EtSH adsorbed on fluorinated α-Al2O3(1-102), with 8.2 terminal F and 8.2 bridging F per nm², molecular adsorbate, areal density 0.82 nm⁻² by ωB97M-V//r2SCAN+rVV10 (remark: not checked against measurements; the surface is metastable, as it has a lower form; a bond of the surface opens) → adsorption energy (negative if bound) -0.78 eV
Co(acac)3 adsorbed on Si-terminated CoSi2(111) precovered with 6.1 H per nm², 1.49 nm² cell, acac: acetylacetonate by rev-vdW-DF2 (remark: this method missed its lab check on clean surfaces) → adsorption energy (negative if bound) -0.71 eV, change in adsorption energy from the clean surface (positive if weaker) 0.22 eV
SiH2Cl2 adsorbed on diamond(111), with one H on each top C atom, coverage 1.14 per nm², intact by HSE06-D3//r2SCAN+rVV10 (remark: not checked against measurements) → adsorption energy (negative if bound) -0.35 eV
SiMe2(NMe2)2 adsorbed on bare TiN(111), ending in Ti, molecular adsorbate, areal density 1.08 nm⁻² by r2SCAN+rVV10 (remark: this method missed its lab check; the slab's magnetism is unchecked; the slab's magnetism is probably much exaggerated; at best metastable, as a reacted form is lower in r2SCAN+rVV10) → adsorption energy (negative if bound) -1.55 eV
Ru(CO)5 adsorbed on Al-terminated RuAl(100) precovered with 22.3 Ru per nm², 1.61 nm² cell by optB88-vdW//rev-vdW-DF2 (remark: the same calculation in rev-vdW-DF2 missed its lab check on clean surfaces; the program warned about an electronic state; an adsorbed state may be short-lived; it may split as it lands; the search may have missed a lower arrangement of the layer) → adsorption energy (negative if bound) -5.77 eV, change in adsorption energy from the clean surface (positive if weaker) -3.62 eV
CH3CH(CH3)NCHCH3 adsorbed on Al/Cu-terminated η2-CuAl(001) (axes b < c < a) by r2SCAN+rVV10//rev-vdW-DF2 (remark: the same calculation in rev-vdW-DF2 missed its lab check) → adsorption energy (negative if bound) -1.73 eV, formation energy (against CH4(g), NH3(g) and H2(g)) 3.39 eV
IrCl(CO)3 adsorbed on Ir(111) precovered with 5.8 NH per nm², 1.03 nm² cell by rev-vdW-DF2 (remark: this method missed its lab check on clean surfaces; a bond is so stretched that an adsorbate may be little more than its pieces; the layer rearranges into a higher form than its reference, and a lower one may exist) → adsorption energy (negative if bound) -2.83 eV
WCl6 adsorbed on the I-precovered (4.8 nm⁻²), Si-terminated (112) surface of tetragonal WSi2, simulation cell of 1.24 nm² in the surface plane by r2SCAN+rVV10//rev-vdW-DF2 (remark: the same calculation in rev-vdW-DF2 missed its lab check on clean surfaces; the layer rearranges into a higher form than its reference, and a lower one may exist) → adsorption energy (negative if bound) -0.61 eV